Compound  Symmetry  System  Theory  Work function [eV]  measured
CuAl2-type Zr₂Ni  -  (110) surface plane, 2 Zr termination above Zr  DFT (r2SCAN)  3.4  -
rhombohedral Hf₃Zr₅N₈  R3̄m, rhombohedral  (011̄2) surface plane, HfZr₃N₄ termination above Hf₂Zr₂N₄  DFT (r2SCAN)  2.0  -
trigonal LaScRh₂Ga₂  P3̄m1, trigonal  (101̄0) surface plane, half a layer of LaSc termination above RhGa  DFT (r2SCAN)  2.3  -
orthorhombic Fe₂B₇  Pbam, orthorhombic  (110) surface plane, Fe₂B₂ termination above Fe₂B₂ and B  DFT (r2SCAN)  4.7  -
cubic MgAg₂Zn  Fm3̄m, cubic  (111) surface plane, Ag termination above Zn  DFT (r2SCAN)  4.0  -
LaPdAs  P63/mmc  (10-10) surface, ending in PdAs over 2 La  DFT (r2SCAN)  4.0  -
YRh3Si2  Imma  (110) surface, ending in Rh over Y  DFT (r2SCAN)  3.6  -
tau-MnAl  P4/mmm, tetragonal  (100) surface plane, Al termination above Mn  DFT (r2SCAN)  4.0  -
monoclinic SrRuO₃  Cm, monoclinic  (100) surface plane, 2 O termination above Ru  DFT (r2SCAN)  4.9  SrRuO3 (perovskite, Pnma): work function = 5.2 eV
monoclinic Ba₇SrPd₃  Cm, monoclinic  (111̄) surface plane, 2 Ba termination above 2 Pd  r2SCAN+rVV10  2.4  -
SrMg3Ga  P21/m  (10-1) surface, ending in Sr over Mg  DFT (r2SCAN)  2.4  -
monoclinic InTeSe₃  P2₁/m, monoclinic  (100) surface plane, Se termination above Te, Se and In  r2SCAN+rVV10  5.5  -
In5Bi2Te  Cm  (001) surface, ending in 2 Bi over In  r2SCAN+rVV10  4.2  -
tetragonal MnCo₂Al₃  P4/mmm, tetragonal  (100) surface plane, 3 Al termination above MnCo₂  DFT (r2SCAN)  3.5  -
La6SiP2Se3  C2/m  (001) surface, ending in P over La, Se, La and P  r2SCAN+rVV10  4.2  -
orthorhombic NiRu₃Al₄  Pmmm, orthorhombic  (011) surface plane, half a layer of NiAl termination above RuAl  DFT (r2SCAN)  4.1  -